r2SCAN+rVV10 run on a-SiO2 with a surface Si-CH3 concentration of 4.1 × 10¹⁴ cm⁻², etch step (*O)2Si(CH3)2 + HF(g) + HF(g) → (*O)2SiF(CH3) + CH4(g) + HF(g) (HF replacing CH3, with a second HF as the proton's relay), at the Si atom initially bonded to two O (1.64, 1.65 Å) and two C (1.84, 1.85 Å), 1.85 Å bond cleaved, 1.45 nm² surface cell (remark: one patch of a glass that a learned potential made; one site of one small amorphous model) finished: TS imag. freq. (lower limit) = 700 1/cm